crystal & symmetry & system & theory & remark & result \\
\hline
periclase (MgO) & - & $\mathrm{B_{Mg}}$-$\mathrm{Ti_{Mg}}$ associate, charge +2, spin 1/2, about C1 symmetry, nucleus: B with 3 O at 1.40 Å and 3 Mg at 2.43 Å, part of the defect, 3.67 Å from the atom with the most spin & PBEsol on HSE06 geometries & - & a$_{iso}$(¹¹B) 0.15 MHz; b(¹¹B) (A∥ = a + 2b) 0.50 MHz; nuclear quadrupole coupling constant of ¹¹B 3.20 MHz; atomic spin population (Voronoi partitioning) 0.000 electrons \\
4H-SiC & - & substitutional B impurity at the Si site next to a substitutional vanadium impurity at the Si site, 4H polytype, charge -1, spin 1/2, on the hexagonal site of Si and the quasi-cubic site of Si, about C1 symmetry, nucleus: B with 4 C at 1.73 to 1.79 Å, part of the defect, 3.0 Å from the atom with the most spin & DD-PBE0 on HSE06 geometries & - & a$_{iso}$(¹¹B) 20.7 MHz; b(¹¹B) (A∥ = a + 2b) 1.71 MHz; nuclear quadrupole coupling constant of ¹¹B 0.27 MHz; atomic spin population (Voronoi partitioning) 0.015 electrons \\
BN & F-43m & Cu on B's site, charge +1, spin 3/2, about Td symmetry, nucleus: B with 4 N at 1.55 to 1.57 Å, 4.44 Å from the atom with the most spin, mean of 12 alike & PBEsol on HSE06 geometries & - & a$_{iso}$(¹¹B) -0.65 MHz; b(¹¹B) (A∥ = a + 2b) 0.25 MHz; nuclear quadrupole coupling constant of ¹¹B -0.12 MHz; atomic spin population (Voronoi partitioning) -0.001 electrons \\
zircon-type HfSiO$_{4}$ & - & $\mathrm{B_{Si}}$-$\mathrm{Si_{Hf}}$ associate, charge 0, spin 1/2, about C1 symmetry, nucleus: B with 3 O at 1.38 to 1.39 Å, part of the defect, 3.07 Å from the atom with the most spin & HSE06 & a lower, rearranged state exists; in a test radical the isotropic part was over 25% off the all-electron value & a$_{iso}$(¹¹B) -0.10 MHz; b(¹¹B) (A∥ = a + 2b) 0.69 MHz \\
w-AlN & - & $\mathrm{B_{Al}}$-$\mathrm{Sc_{Al}}$ associate, charge -1, spin 1/2, about C1 symmetry, nucleus: B with 4 N at 1.55 to 1.72 Å, part of the defect, 3.14 Å from the atom with the most spin & DD-PBE0 on HSE06 geometries & - & a$_{iso}$(¹¹B) 60.5 MHz; b(¹¹B) (A∥ = a + 2b) 2.51 MHz; nuclear quadrupole coupling constant of ¹¹B -1.00 MHz; atomic spin population (Voronoi partitioning) 0.028 electrons \\
wurtzite GaN & - & $\mathrm{B_{Ga}}$-$\mathrm{Cd_{Ga}}$ associate, charge 0, spin 1/2, about C1 symmetry, nucleus: B with 4 N at 1.61 to 1.67 Å, part of the defect, 1.61 Å from the atom with the most spin & HSE06 & in a test radical the isotropic part was over 25% off the all-electron value & a$_{iso}$(¹¹B) -20.0 MHz; b(¹¹B) (A∥ = a + 2b) 2.05 MHz \\